Simulation summary

Calculations on C on Si's site next to interstitial Cr in diamond cubic Si (Fd-3m) (charge 0, spin 2, about Cs symmetry, nucleus: Si with 1 C at 1.91 Å and 3 Si at 2.37 to 2.42 Å, 3.8 Å from the atom with the most spin) with DD-PBE0 on HSE06 geometries (remark: the isotropic part lacks core polarization) yield an isotropic ²⁹Si hyperfine parameter A_iso of -9.10 MHz and a ²⁹Si anisotropic hyperfine parameter b (with A∥ = a + 2b) of -0.71 MHz.
With PBEsol on HSE06 geometries, we obtain for interstitial Na in α-quartz SiO2 (P3221) (charge 0, spin 1/2, about C1 symmetry, nucleus: Si with 4 O at 1.69 to 1.76 Å, with the most spin) (remark: this charge is never the stable one; the isotropic part lacks core polarization) an isotropic ²⁹Si hyperfine parameter A_iso of -1062 MHz and a ²⁹Si anisotropic hyperfine parameter b (with A∥ = a + 2b) of -37.1 MHz.
Calculations on a tantalum interstitial in beta-trisilicon tetranitride (charge +1, spin 1, about S6 symmetry, nucleus: Si with 4 N at 1.72 to 1.76 Å, 3.48 Å from the atom with the most spin, mean of 6 alike) with HSE06 hybrid DFT (remark: the isotropic part lacks core polarization) yield an isotropic ²⁹Si hyperfine parameter A_iso of -6.92 MHz and a ²⁹Si anisotropic hyperfine parameter b (with A∥ = a + 2b) of -0.42 MHz.
Calculations on N on C's site next to interstitial N in 4H-SiC (P63mc) (4H polytype, charge +1, spin 1/2, on the quasi-cubic site of C, about Cs symmetry, nucleus: Si with 2 N at 1.67 to 1.85 Å and 2 C at 1.86 Å, 2.45 Å from the atom with the most spin) with PBEsol on HSE06 geometries (remark: the isotropic part lacks core polarization) yield an isotropic ²⁹Si hyperfine parameter A_iso of -108 MHz and a ²⁹Si anisotropic hyperfine parameter b (with A∥ = a + 2b) of -3.11 MHz.
With DD-PBE0 on HSE06 geometries, we obtain for iron replacing silicon in disilicon dinitride oxide (Si₂N₂O) (Cmc2₁) (charge 0, spin 2, about C1 symmetry, nucleus: Si with 1 O at 1.61 Å and 3 N at 1.72 to 1.73 Å, 3.01 Å from the atom with the most spin) (remark: the isotropic part lacks core polarization) an isotropic ²⁹Si hyperfine parameter A_iso of -7.32 MHz and a ²⁹Si anisotropic hyperfine parameter b (with A∥ = a + 2b) of -0.72 MHz.